DFT results

According to PBEsol on HSE06 geometries, the C_O–H_i complex in monoclinic HfO2 (charge 0, spin 1/2, on the O site with 3 Hf at a mean 2.08 Å, about C1 symmetry, nucleus: C with 1 H at 1.10 Å and 3 Hf at 2.18 to 2.30 Å, part of the defect and with the most spin) (remark: this charge is never the stable one) has a ¹³C isotropic hyperfine parameter a_iso of 43.9 MHz, an anisotropic ¹³C HFC A_aniso (A∥ = A_iso + 2A_aniso) of 58.5 MHz and an atomic spin population (Voronoi partitioning) of 0.634 electrons. According to ωB97M-V with measured sublimation enthalpies, the net deposition reaction MoCl5 (g) + 5⁄6 (CH3)2NNH2 (g) -> Mo (s) + 5⁄3 HCN (g) + 5 HCl (g) (remark: this method missed its lab check) has an enthalpy of reaction at 298 K of 0.71 eV. At the r²SCAN-D4//ωB97X-D3(BJ) level, the gas-phase dissociative ionization e⁻ + GeCl2(py) → GeCl2 + pyridine⁺ + 2 e⁻ (py: pyridine) (remark: not checked against measurements) shows a thermodynamic energy threshold E_thr at 0 K of 9.84 eV. According to scalar-relativistic Hartree-Fock, an isolated system of one neutral phosphorus atom and one neutral manganese atom (lowest state found, referenced to the free atoms) (remark: not checked against measurements) has a pair interaction energy at an interatomic distance of 0.2 Å of 7234.8 eV, a pair interaction energy at an interatomic distance of 0.25 Å of 4638.9 eV, a pair interaction energy at an interatomic distance of 0.3 Å of 3043.9 eV, a pair interaction energy at an interatomic distance of 0.35 Å of 2062.6 eV, a pair interaction energy at an interatomic distance of 0.4 Å of 1451.7 eV and a pair interaction energy at an interatomic distance of 0.45 Å of 1053.6 eV. According to HSE06-D3(BJ)//r²SCAN+rVV10, the reaction [C2H5O]* + Ru(tmm)(CO)3 → [C2H5O]Ru(tmm)(CO)2* + CO (Ru(tmm)(CO)3 = tricarbonyl(trimethylenemethane)ruthenium) at a full inhibitor layer of ethanol (bound by EtOH + OH* → C2H5O* + H2O; 4.7 per nm²) on amorphous Ta2O5 with 4.7 OH per nm² (1.27 nm² cell) (remark: not checked against measurements; one patch of a glass that a learned potential made; the slab has a lower form) has a ΔE_r for non-interacting reactants going to non-interacting products of 1.70 eV. At the HSE06 on r²SCAN geometries level, an In atom (bonded to 5 O at 2.06 to 2.29 Å) in amorphous oxide with a metal composition of In:Ga:Zn = 4:1:1 (defect-free, melt-quenched sample 2) (remark: such values missed their lab check, which had only other elements; a learned potential made the glass; the sign means little, as η is near 1) shows an indium-115 quadrupolar coupling C_Q of -136 MHz. At the optB88-vdW//rev-vdW-DF2 level, the NH2* + O* → NH* + OH* step on the (10-15) surface of Ru (remark: not checked against measurements) shows an energy change of the surface reaction, each species adsorbed on its own of 0.39 eV. According to r2SCAN meta-GGA, an O atom (bonded to 2 In and 1 Ga at 1.86 to 2.14 Å) (the higher in coupling of 2 such) in amorphous In-Ga oxide (In:Ga = 2:1) (defect-free, quenched sample 2) (remark: such values missed their lab check; a learned potential made the glass) has a ¹⁷O quadrupole coupling constant (C_Q) of 5.76 MHz and a quadrupolar asymmetry parameter η_Q of 0.39. According to LAK ΔSCF on r²SCAN geometries, an In atom (with a share of the trapped electrons; neighbours O at 2.07, 2.14 and 2.23 Å; nearest metal Zn at 2.59 Å; 2.91 Å from the defect) at interstitial H (charge -1; as a hydroxyl; nearest metals Zn at 2.4 Å, Zn at 2.7 Å, In at 2.7 Å, In at 2.7 Å and In at 2.8 Å) in amorphous oxide with a metal composition of In:Ga:Zn = 1:3:6 (remark: not checked against measurements; a learned potential made the glass; metals trap two of the electrons, and in HSE06 such forms are almost never as stable as charge +1; includes a lasting rearrangement of the glass; without the cell's charged background, about 0.2 eV higher per unit of positive charge) has an In 3d BE shift vs. mean In BE of the defect-free film of -0.06 eV. At the harmonic transition-state theory on RPBE//rev-vdW-DF2 level, the surface step Ru(PF3)(ads) → Ru(ads) + PF3(ads) on RuAl(100) with Al termination shows a log10(k_1/s⁻¹), forward step, T = 200 °C of -2.8, a log10(k_1/s⁻¹), forward step, T = 300 °C of 0.1 and a log10(k_1/s⁻¹), forward step, T = 400 °C of 2.1. According to PBEsol on rescaled r²SCAN geometries (VASP), Al substituting for Si at the (0001) triple Shockley-type stacking fault, (5,3) in Zhdanov notation, in SiC (P6_3mc, hexagonal) (4H crystal, Zhdanov numbers ordered toward the Si face, Q = -1, vs. the same defect on a hexagonal bulk site on the energetically favored side of the polar fault) (remark: not checked against measurements; uncertain by about 0.01 eV from the potential step across the fault) has a site energy at 0.9 Å from the fault center toward the anion face (cubic stacking) of 0.137 eV and an E_site at d = 1.6 Å from the fault center (cation-face side, hexagonal layer) of 0.068 eV. At the DD-PBE0 on r²SCAN geometries level, an V atom dissolved interstitially in amorphous SiO2 (E_F at midgap) (remark: not checked against measurements; a learned potential made the glass) shows a ground-state charge state of 2 e.